DFT results

an O vacancy near the interface of Al-doped HfO2/SiO2 on Si(001), 0.8 Å into the amorphous SiO2 from interface 2, the first interface of SiO2 with HfO2, total charge 0, reaction: Si-Si + a free H atom → Si• + H-Si, or a bridge of H; r²SCAN + harmonic transition-state theory (remark: one path at one site in one model; may include a change elsewhere in the stack; only H's modes are counted; no tunnelling; not checked against measurements); kH/kD for the reverse reaction at 125 °C: 4.0; kH/kD for the reverse reaction at 400 °C: 2.2